DFT results

Task: estimate the r²SCAN+rVV10 result for (dimethylamino)dimethyl(octyl)silane adsorbed on a-HfO$_2$ (6.7 OH/nm²) (2.39 nm² cell) (remark: not checked against measurements; includes a rearrangement of the surface; one patch of a glass that a learned potential made).
Answer: molecular adsorption energy, E(surface + molecule) − E(surface) − E(molecule) -1.77 eV

Task: estimate the rev-vdW-DF2//r²SCAN+rVV10 result for MoO2Cl2 adsorbed on a full inhibitor layer of (dimethylamino)dimethyl(octyl)silane (bound by SiMe2(nOct)(NMe2) + H* → SiC10H23* + C2H7N; 2.8 per nm²) on a-SiO$_2$ (4.1 OH/nm²) (1.45 nm² cell) (remark: not checked against measurements; one patch of a glass that a learned potential made; the slab has a lower form).
Answer: molecular adsorption energy, E(surface + molecule) − E(surface) − E(molecule) -0.58 eV